Computed values

prereaction complex for the ligand exchange NbI5(g) + SiH3N(CH3)2(g) → Nb(N(CH3)2)I4(g) + SiH3I(g), singlet | ωB97X-D3(BJ) | entropy change from the isolated reactants at 298 K and 1 bar: -204.7 J/(mol K) | q_Hirshfeld (first reactant fragment): -0.06 e
CH3CHI on Rh(111) | rev-vdW-DF2 (remark: some starts fell apart, so it may be short-lived) | net Bader charge of the adsorbate: 0.22 e | change in work function due to adsorption of one adsorbate per 1.01 nm²: -0.78 eV | highest-frequency harmonic mode of the adsorbate: 3074 cm⁻¹
CH3Cl adsorbed on Ni/Si-terminated NiSi(010) (axes b < a < c) | r2SCAN+rVV10//rev-vdW-DF2 (remark: the same calculation in rev-vdW-DF2 missed its lab check) | energy of adsorption (negative = exothermic): -0.46 eV | formation energy referenced to gas-phase CH4, HCl and H2: 0.49 eV
gas-phase ligand exchange SiH2I2 + SiH2Cl2 → SiH2ClI + SiH2ClI | PW6B95-D3(BJ)//ωB97X-D3(BJ) (remark: not checked against measurements) | ΔH‡(298 K) relative to separated reactants on the singlet surface: 133.3 kJ/mol
bare Mo(110) against SiOCH (modelled by methylated amorphous SiO2 with 2.8 Si-CH3 and 1.4 OH per nm²), initial uptake of MoCl5 after the inhibitor 3-hexyne (100 Pa; a layer with a one-molecule gap in each cell wherever it stays), precursor at 10 Pa | transition-state theory on r2SCAN+rVV10 (no better than guessing on published processes) (remark: this method missed its lab check on sticking probabilities; first steps on ideal surfaces, not a film's selectivity; one patch of a glass that a learned potential made; the slab may have a lower form; this approach missed its lab check on selectivity; uptake on Mo(110) may be too high) | lg of the substrate-to-substrate uptake rate ratio, Mo(110) divided by SiOCH, T = 250 °C: 3.3 | lg of the substrate-to-substrate uptake rate ratio, Mo(110) divided by SiOCH, T = 400 °C: 3.7 | lg of the substrate-to-substrate uptake rate ratio, Mo(110) divided by SiOCH, T = 550 °C: 3.9
gaseous TiHCl, name: chlorohydridotitanium | ωB97M-V//ωB97X-D3(BJ) (remark: not checked against measurements; a ground state's spin is unsure) | adiabatic electron affinity EA_ad: 0.91 eV | vertical photodetachment energy of the anion: 1.05 eV
gaseous TiCl4(PH3), name: tetrachloro(phosphine)titanium | ωB97M-V//ωB97X-D3(BJ) | weight of Cl-centered 3p orbitals in the vertical-ionization hole orbital: 55 % | weight of P-centered 3p orbitals in the vertical-ionization hole orbital: 31 % | weight of P-centered 3s orbitals in the vertical-ionization hole orbital: 8 % | weight of H-centered 1s orbitals in the vertical-ionization hole orbital: 4 % | root-mean-square orbital radius r_rms of the electron removed by vertical ionization: 2.4 Å
amorphous Ga-Zn-O with Ga:Zn = 1:2, O vacancy (charge +1; the missing O was bonded to 1 Ga and 3 Zn; nearest metals Ga at 2.0 Å, Zn at 2.2 Å, Zn at 2.3 Å, Zn at 2.7 Å and Zn at 3.3 Å) | HSE06 on r2SCAN geometries (remark: not checked against measurements; a learned potential made the glass; this form is never the stable one in HSE06) | overall ESR hyperfine broadening from In, Ga and H nuclei (standard deviation σ): 93.0 mT | residual In, Ga and H hyperfine-induced ESR width without the dominant nucleus (SD of the full spectrum about its centre): 2.1 mT | spin participation ratio (as a fraction of a cell of about 160 atoms): 0.031